First-principles data

compound	symmetry	case	method	remark	result
a-In–Ga–Zn–O with cation ratio In:Ga:Zn = 1:4:1	-	O atom (bonded to 1 In, 1 Ga and 1 Zn at 1.90 to 2.10 Å), defect-free, quenched sample 8	LAK on r2SCAN geometries	such values missed their lab check; a learned potential made the glass	electric quadrupole coupling constant C_Q of the O-17 nucleus 4.99 MHz
cubic ScAl	Pm-3m, no. 221	Cu substitutional on Sc, rich limits set by the pure elements or spontaneous vacancies, ignoring other compounds	r²SCAN	not checked against measurements; may not be converged with the cell's size	dissolution energy of Cu from bulk Cu (Sc-rich) 0.86 eV; dissolution energy of Cu from bulk Cu (Al-rich) -0.12 eV
alpha-quartz SiO$_2$	P3$_2$21, no. 154	pair made of an O vacancy defect and a Mg substitutional on Si, net spin 0 μB at charge 0 and 1 μB at charge -1, in a metastable form at charge 0	HSE06 + one-dimensional multiphonon theory	it has rearranged away from the named sites; the carrier changes its orbital on the way; one vibration describes it poorly; from an extrapolated curve; near or past the s-wave limit, so it only shows fast capture; depends on where the coupling is taken; such values missed their lab check badly, and real capture can be far faster	electron-capture cross section of the 0 charge state at 300 K, direct multiphonon process 5.1e-14 cm²; electron-capture cross section of the 0 charge state at 150 K, direct multiphonon process 5.2e-14 cm²; electron-capture cross section of the 0 charge state at 450 K, direct multiphonon process 5e-14 cm²; nonradiative electron capture coefficient at 300 K, direct multiphonon emission, for a center initially in charge state 0 8.5e-07 cm³/s; E$_σ$ for electron capture near 300 K, initial charge state q = 0 0.00 eV
AlN	-	pair made of a Si substitutional on Al and a Ca substitutional on Al, charge 0, C1 symmetry	HSE06 at r2SCAN's lattice	-	interatomic distance d_Si–N from the defect Si, averaged over 2 adjacent N atoms 1.741 Å
galena (PbS)	-	Be substitutional on Pb, with the pure elements as reservoirs	r2SCAN+rVV10 with HSE06 band edges	not checked against measurements	midgap formation energy 0.14 eV; defect charge state q (E$_F$ at midgap) 0.00 e
bare monoclinic HfO2(-111)	-	reaction WCl5 → WCl4* + Cl* (dissociative adsorption), 1.31 nm² cell	transition-state theory on rev-vdW-DF2//r2SCAN+rVV10	r2SCAN+rVV10 missed its lab check on barriers	log10 k (s⁻¹) for barrier crossing from the adsorbed state, 100 °C 6.8; log10 k (s⁻¹) for barrier crossing from the adsorbed state, 200 °C 8.0; log10 k (s⁻¹) for barrier crossing from the adsorbed state, 300 °C 8.8; log10 k (s⁻¹) for barrier crossing from the adsorbed state, 400 °C 9.4
the reaction Al(CH3)3Cl* + Rh(CO)2* → Al(CH3)2Cl* + Rh(CH3)(CO)2* on Rh(100)	-	-	harmonic transition-state theory on optB88-vdW//rev-vdW-DF2	the same calculation in rev-vdW-DF2 missed its lab check on barriers; the path may rise further; a lower minimum lies just before the saddle; only an estimate, as no saddle converged; further bonds break past the saddle	log10 of the forward rate coefficient in s⁻¹ per surface site at 200 °C, for unit coverages of the reactants 7.5; log10 of the forward rate coefficient in s⁻¹ per surface site at 300 °C, for unit coverages of the reactants 8.3; log10 of the forward rate coefficient in s⁻¹ per surface site at 400 °C, for unit coverages of the reactants 8.8
shorted metal-ferroelectric-metal structure of Pca2_1 HfO$_2$(001) with Ti-terminated TiN(111) as top and bottom electrodes	-	8 cation planes thick, rock-salt TiN strained to fit the film, abrupt single-domain model, polarization counted from cubic fluorite, polarized from bottom to top, with one O moved from the film's outermost layer into the electrode at the bottom interface, one per 79 Å², neutral cell, planes counted from the interface that the polarization points away from	r2SCAN+rVV10	not checked against measurements; an electrode reconstructed; the defect may be spread over several sites	defect-induced band-edge shift in cation plane 1 (referenced to E$_F$) 0.13 eV; defect-induced band-edge shift in cation plane 2 (referenced to E$_F$) 0.09 eV; defect-induced band-edge shift in cation plane 3 (referenced to E$_F$) 0.09 eV; defect-induced band-edge shift in cation plane 4 (referenced to E$_F$) 0.07 eV; defect-induced band-edge shift in cation plane 5 (referenced to E$_F$) 0.05 eV; defect-induced band-edge shift in cation plane 6 (referenced to E$_F$) 0.04 eV
the reaction Si3H8* → SiH3SiH2* + SiH3* on Si-terminated NbSi2(10-12) precovered with 7.8 CH3 per nm²	-	1.53 nm² cell	harmonic transition-state theory on optB88-vdW//rev-vdW-DF2	the same calculation in rev-vdW-DF2 missed its lab check on clean surfaces' barriers; the saddle has no imaginary mode on a rigid slab; the surface itself rearranges; the layer rearranges into a higher form than its reference, and a lower one may exist; may include a further rebuilding of the surface; further bonds break past the saddle	log10 of the unblocked reaction probability per gas-surface encounter at 300 °C (no blocking by the layer) -14.0
β-Si$_3$N$_4$	-	pair made of a H interstitial defect and a Si vacancy defect, net spin 0 μB at charge +1 and 1 μB at charge 0, in a metastable form at charge 0	HSE06	the same atoms are lower as another defect; such barriers missed their lab check, and real ones can be far lower	classical barrier to hole trapping by the defect in charge state 0, from configuration-coordinate curves 0.01 eV; E$_b$ (Marcus), hole capture, q = 0 0.02 eV
Si(100)-2×1 slab with the dangling bond of every dimer atom saturated by one H	-	reaction Si-H* + WCl5 → Si-WCl4* + HCl (ligand exchange on a hydrogen-ended surface), 1.18 nm² cell	transition-state theory on r2SCAN+rVV10	not checked against measurements	common logarithm of the reaction rate in s⁻¹ per open site under 1 Torr of reactant gas at 100 °C -3.4; common logarithm of the reaction rate in s⁻¹ per open site under 1 Torr of reactant gas at 200 °C -2.7; common logarithm of the reaction rate in s⁻¹ per open site under 1 Torr of reactant gas at 300 °C -2.2; common logarithm of the reaction rate in s⁻¹ per open site under 1 Torr of reactant gas at 400 °C -1.8; log10 k for the surface reaction of the adsorbed reactant (k in s⁻¹, 100 °C) -0.4; log10 k for the surface reaction of the adsorbed reactant (k in s⁻¹, 200 °C) 2.4
bare Ta(110)	-	ordered monolayer of the alcohol C18H38O (R-OH → RO* + ½ H2, R = octadecyl), 3.72 molecules per nm², 2 per cell	rev-vdW-DF2	-	number of gauche defects in the tails 0 per cell; average number of molecule–surface bonds 3 per molecule; mean bond length between adsorbate O and surface Ta 2.23 Å
surface reaction CH$_3$OH_ads → CH$_2$OH_ads + H_ads on Ru(0001) with 2.9 × 10¹⁴ cm⁻² of preadsorbed PF$_3$	-	1.02 nm² cell	optB88-vdW//rev-vdW-DF2	the same calculation in rev-vdW-DF2 missed its lab check on clean surfaces' barriers	activation energy from the adsorbed reactant 0.83 eV; reverse reaction barrier with respect to separately adsorbed products 0.80 eV; transition-state destabilization relative to the clean surface, both energies referenced to the gas (positive = less stable) -0.15 eV
OsAl	Pm-3m	Ti migration by the vacancy mechanism, starting from Ti on Os's site and a vacancy of Os, whose lowest pair has Ti moved to Al's site	RPBE on r2SCAN geometries	the same calculation in r2SCAN missed its lab check; an upper bound	activation energy of diffusion at a fixed vacancy concentration 2.55 eV
amorphous In-Ga-Zn oxide (In:Ga:Zn = 5:1:6)	-	In atom (with a share of the trapped electrons; neighbours O at 2.06, 2.17, 2.35 and 2.48 Å; nearest metal In at 2.73 Å; 4.89 Å from the defect) at interstitial H (charge -1; as a hydroxyl; nearest metals Zn at 2.6 Å, In at 2.7 Å, Ga at 2.8 Å, Zn at 2.8 Å and In at 2.8 Å)	r²SCAN	not checked against measurements; a learned potential made the glass; it may ionize in a larger cell; metals trap two of the electrons, and in HSE06 such forms are almost never as stable as charge +1; without the cell's charged background, about 0.2 eV higher per unit of positive charge; with the core hole its sign may differ	initial-state In 1s core-level binding energy shift relative to the In average in the defect-free film -0.01 eV; In 1s binding energy shift in the initial-state approximation, relative to the same atom without the defect -0.17 eV
h-BN	P6$_3$/mmc, no. 194	pair made of a H interstitial defect and a Mg substitutional on B, at the measured lattice, charge -1, spin 1/2, about Cs symmetry, nucleus: N with 3 B at 1.44 to 1.49 Å, 4.17 Å from the atom with the most spin, mean of 2 alike	PBEsol on HSE06 geometries	this charge is never the stable one	isotropic hyperfine parameter A$_{iso}$ of ¹⁴N 0.92 MHz; ¹⁴N anisotropic hyperfine constant b (A∥ = a + 2b) 0.12 MHz; ¹⁴N nuclear quadrupole coupling constant 0.41 MHz; net spin within the atom's Voronoi cell 0.002 electrons
amorphous In-Ga mixed oxide with a molar In-to-Ga ratio of 1:5	-	O atom (bonded to 3 Ga at 1.79 to 1.98 Å), defect-free, quenched sample 5	LAK on r2SCAN geometries	such values missed their lab check; a learned potential made the glass; the sign means little, as η is near 1	electric quadrupole coupling constant C_Q of the O-17 nucleus 3.86 MHz
V_O near the HfO$_2$/GaN(0001) interface	-	4.8 Å into the amorphous HfO2 from interface 1, the Ga face, (0001), of GaN against HfO2, total charge +1, reaction: H in the O vacancy → the vacancy + H on a nearby anion	HISS	one path at one site in one model; a higher saddle may be missing; not checked against measurements	forward activation energy 2.67 eV; activation energy of the reverse reaction 0.50 eV
surface-hydroxylated α-Al$_2$O$_3$(0001) with bridge-bonded OH at an areal density of 15.3 nm⁻²	-	band of the bend of OH bonded to two Al (the 2nd highest in wavenumber of 3 such; one mode per cell) at the reacting site before the step Ru(dmbd)(CO)3 → Ru(dmbd)(CO)2* + CO (dmbd = 2,3-dimethylbutadiene), 1.4 nm² cell	PBEsol	not checked against measurements; less sure, as it couples to atoms that were held; rough, from few k-points	sum of the two in-plane components of the infrared intensity per cell 22 km/mol
initially unpassivated In$_{0.5}$Ga$_{0.5}$As(110) with chlorine adsorbed to an areal density of 5.5 atoms/nm²	-	1.46 nm² cell	r2SCAN+rVV10	a rebuilt layer, which a real surface needn't reach; the alloy is an ordered stand-in	average Bader charge, before surface modification, on surface Ga atoms that receive 2 added Cl 0.67 e; mean net atomic charge (Bader) after modification, surface Ga with 2 added Cl neighbours 1.15 e; starting mean length of the surviving Ga–As back bonds at surface Ga to which 2 added Cl will be bonded 2.429 Å; d$_{bb}$(Ga–As), mean over intact back bonds, after modification, surface Ga bonded to 2 added Cl 2.426 Å
reaction ScCp2Cl* → ScCp2* + Cl* on Sc/Si-terminated ScSi(010) (axes c < a < b)	-	-	harmonic transition-state theory on r2SCAN+rVV10//rev-vdW-DF2	the same calculation in rev-vdW-DF2 missed its lab check on barriers	log10 of the forward rate constant in s⁻¹ at 200 °C 9.6; log10 of the forward rate constant in s⁻¹ at 300 °C 10.1; log10 of the forward rate constant in s⁻¹ at 400 °C 10.5; log₁₀(k_−1/s⁻¹), reverse step, per site with θ = 1 for each reacting adsorbate, T = 300 °C 9.1; reactive sticking coefficient at 300 °C (log10) 0.0
low-density a-InGaZnO$_4$ (ρ = 4.75 g/cm³)	-	metal with a share of the trapped electrons at an O vacancy (charge 0)	LAK on r2SCAN geometries	such values missed their lab check, which had only other elements; a learned potential made the glass; some sites aren't minima in HSE06; some sites include a lasting rearrangement of the glass	mean abs(C_Q) of ¹¹⁵In over 34 sites where the atom is In 259 MHz; ¹¹⁵In nuclear quadrupole coupling constant C_Q (absolute value, minimum over 34 indium sites) 113 MHz; upper end of the range of ¹¹⁵In C_Q magnitudes at 34 indium sites 436 MHz; standard deviation (1σ) of the magnitude of the ¹¹⁵In quadrupolar coupling constant C_Q over 34 In sites 87 MHz; mean magnitude of the ¹¹⁵In quadrupolar coupling constant C_Q over the 16 sites coordinated by 3 O 292 MHz; mean magnitude of the ¹¹⁵In quadrupolar coupling constant C_Q over the 16 sites coordinated by 4 O 227 MHz
OH adsorption on fluorinated bixbyite In$_2$O$_3$(111), F coverage 10.1 nm⁻²	-	coverage 0.56 per nm², intact	HSE06-D3//r2SCAN+rVV10	not checked against measurements; one of several forms of this termination; a bond of the surface opens	E$_{ads}$ (negative for stable adsorption) -1.05 eV
cubic CaF$_2$	Fm-3m, no. 225	pair made of a Na substitutional on Ca and a Na substitutional on Ca, in its lowest form at each charge	r²SCAN	the supercell may bias an open shell's anisotropy; not checked against measurements	lower bound over defect orientations of the formation energy change per unit tensile biaxial strain in the (001) plane, charge -1, Fermi level at VBM -83 meV/%; largest (most positive) strain derivative of the formation energy among defect orientations, (001) biaxial tension, charge state -1, Fermi level at the valence band maximum 0 meV/%; rate of change of the formation energy with uniaxial-stress tensile strain along [110], q = -1, Fermi energy at the valence band edge, lowest value over orientations -22 meV/%; maximum strain derivative of the defect formation energy over orientations, uniaxial tension along [110], charge state -1, Fermi level at the VBM 0 meV/%